First-principles data

PBEsol gives Ti2Si3C5 (R3m) (+2.4% biaxial strain in the (0001) plane, other dimensions held) (remark: doubtful) a hole mass (harmonic mean over directions) of 2.164 m_e.